Computed values

Compound & Space group & System & Method & Remark & Result \\
\hline
orthorhombic Ba₂BN₂F & Pnma, No. 62 & F vacancy & r2SCAN with HSE06 band edges & - & (+/0) charge transition level above the VBM 2.25 eV; donor ionization energy (+/0) 1.44 eV; acceptor ionization energy (0/-) 3.60 eV; (0/-) charge transition level below the CBM 0.09 eV \\
cubic Na₃SbO₃ & I4̄3m, No. 217 & substitutional C on the O site & r2SCAN with HSE06 band edges & - & no. of unpaired e⁻ (charge +3) 1; no. of unpaired e⁻ (charge +2) 0.00; no. of unpaired e⁻ (charge +1) 1; no. of unpaired e⁻ (charge 0) 0.00; no. of unpaired e⁻ (charge -1) 1; no. of unpaired e⁻ (charge -2) 0.00 \\
low-temperature monoclinic bismuth(III) phosphate & - & native O interstitial & r2SCAN with HSE06 band edges & further charges may be stable & zero-phonon line (ZPL) for electron capture at q = -1 3.03 eV; Franck–Condon shift for electron capture at charge -1 2.24 eV; mean phonon energy ħω for electron capture at q = -1 65 meV; classical barrier for electron capture by multiphonon emission at a center of charge -1 0.07 eV \\
chalcopyrite MgSnSb₂ & - & Mg vacancy & r2SCAN+rVV10 with HSE06 band edges & - & (0/2-) charge transition level above the VBM 0.34 eV; (0/2-) charge transition level below the CBM 0.68 eV \\
hexagonal Rb₃W₂Cl₉(0001) & P6₃/mmc, No. 194 & terminated by Rb over 3 Cl & r2SCAN+U+rVV10 & - & outward displacement of the outermost Rb atoms relative to the slab centre -0.25 Å \\
tetragonal CaFeC & P4/nmm, No. 129 & - & r2SCAN+rVV10 & - & area-normalized exfoliation energy 81.1 meV/Å^2; exfoliation energy per atom 161 meV per atom; monolayer density of states at the Fermi level 0.43 per eV per atom; single-layer work function Φ 3.46 eV; monolayer total magnetic moment 0.44 μB per formula unit \\
monoclinic Ta₂S₃(101̄) & P2₁/m, No. 11 & terminated by S over S and S & DFT (r2SCAN) & - & specific surface energy 0.24 J m⁻² \\
YAG (Y3Al5O12) & Ia-3d & Ru on Y's site & DD-RSH-CAM & - & acceptor ionization energy (0/-) 4.59 eV; (0/-) charge transition level below the CBM 3.56 eV; (-/2-) charge transition level above the VBM 6.67 eV; (-/2-) charge transition level below the CBM 1.48 eV; (2-/3-) charge transition level above the VBM 7.50 eV; (2-/3-) charge transition level below the CBM 0.65 eV \\